Calculated properties

ordered In₀.₄Al₀.₆P₀.₂As₀.₈ in Cm, monoclinic | DFT-PBEsol | isotropic aggregate VP: 5.099 km/s | isotropic aggregate VS: 2.818 km/s | θD from elastic constants: 323.1 K
Co₂NiCu in I4̄m2, tetragonal | DFT-PBEsol | isotropic aggregate VP: 6.031 km/s | isotropic aggregate VS: 3.151 km/s | θD from elastic constants: 477.5 K
InAl₅Sb₅As in Pm, monoclinic | PET-MAD-S 1.6 (machine-learned potential) | isotropic aggregate VP: 4.431 km/s | isotropic aggregate VS: 2.441 km/s | θD from elastic constants: 262.8 K
YRuRhSn in F-43m | PET-MAD-S 1.6 (machine-learned potential) | isotropic aggregate VP: 5.000 km/s | isotropic aggregate VS: 2.703 km/s | θD from elastic constants: 344.1 K
Zn₃CoTe₄O₁₂ in P1̄, triclinic | DFT-PBEsol | isotropic aggregate VP: 5.096 km/s | isotropic aggregate VS: 2.735 km/s | θD from elastic constants: 399.5 K
In₂GaPAs₂ in Pm, monoclinic | DFT (r2SCAN) | isotropic aggregate VP: 4.655 km/s | isotropic aggregate VS: 2.612 km/s | θD from elastic constants: 293.7 K
Pt6Ni5Zn in Immm | DFT-PBEsol | isotropic aggregate VP: 4.750 km/s | isotropic aggregate VS: 2.404 km/s | θD from elastic constants: 341.0 K
radium difluoride in Fm3̄m, cubic | DFT (r2SCAN) | isotropic aggregate VP: 3.556 km/s | isotropic aggregate VS: 1.816 km/s | θD from elastic constants: 217.0 K
ordered LaGaTeSe₀.₅S₀.₅ in Pm, monoclinic | DFT-PBEsol | isotropic aggregate VP: 3.975 km/s | isotropic aggregate VS: 2.265 km/s | θD from elastic constants: 254.4 K
ordered Sn₀.₇₅Si₁.₂₅GeC in Cm, monoclinic | PET-MAD-S 1.6 (machine-learned potential) | isotropic aggregate VP: 6.145 km/s | isotropic aggregate VS: 3.534 km/s | θD from elastic constants: 451.9 K
spinel MgGa2O4 in Fd-3m | hybrid DFT (HSE06) | isotropic aggregate VP: 7.633 km/s | isotropic aggregate VS: 4.065 km/s | θD from elastic constants: 619.9 K
Au₂CuAg₅ in I4/mmm, tetragonal | DFT-PBEsol | isotropic aggregate VP: 3.857 km/s | isotropic aggregate VS: 1.772 km/s | θD from elastic constants: 235.3 K